Calculated properties

bixbyite In2O3 in Ia-3, S on O's site, charge +3, spin 1/2, about C1 symmetry, nucleus: In with 5 O at 2.07 to 2.20 Å and 1 S at 2.61 Å, 2.61 Å from the atom with the most spin / PBEsol on HSE06 geometries (remark: this charge is never the stable one; the isotropic part lacks core polarization) / ¹¹⁵In isotropic hyperfine constant -52.5 MHz / ¹¹⁵In anisotropic HF coupling A_aniso (A∥ = A_iso + 2A_aniso) -0.68 MHz